HSE06 ΔSCF on r2SCAN+rVV10 geometries predicts that a surface Ga atom (bonded to 3 N, and to Cl of the adsorbate; 0.1 Å below the adsorbate-free surface's top heavy atom; Ga-N 1.82 to 1.94 Å, Ga-adsorbate Cl 2.31 Å; one of 2 alike) beside intact adsorbed Si2Cl6 on bare GaN(10-10) (coverage 1.01 per nm²) (remark: its lab check passed, but had no case like this; partly dissociated, with a bond stretched by over 18%; its calibration, in a metal, may not carry over; at best metastable, as a reacted form is lower) has a core-level Ga 2p3/2 binding energy (from the vacuum level of the adsorbate-free surface, calibrated to one measured line) of 1121.80 eV.

PBEsol ΔSCF on r2SCAN+rVV10 geometries gives a surface Ga atom (bonded to H and 3 O; 0.1 Å above the adsorbate-free surface's top heavy atom) beside reacted GeH4 (split into GeH3 (on O) and H (on Ga)) on clean β-Ga2O3(010) slab (coverage 0.73 per nm²) (remark: its lab check passed, but had no case like this; the surface is metastable, as it has a lower form; its calibration, in a metal, may not carry over; other products may be lower) a core-level Ga 2p3/2 binding energy (from the vacuum level of the adsorbate-free surface, calibrated to one measured line) of 1122.89 eV.

r2SCAN ΔSCF on r2SCAN+rVV10 geometries gives a surface Ga atom (bonded to 3 As, and to N of the adsorbate; 0.4 Å below the adsorbate-free surface's top heavy atom) beside intact adsorbed NH3 on clean GaAs(110) (coverage 0.74 per nm²) (remark: its lab check passed, but had no case like this; its calibration, in a metal, may not carry over) a core-level Ga 2p3/2 binding energy (from the vacuum level of the adsorbate-free surface, calibrated to one measured line) of 1121.90 eV.